Simulation summary

crystal & space group & method & bulk modulus [GPa] \\
\hline
Pb$_3$S$_2$Se$_2$Sn & #166 & PBEsol & 57 \\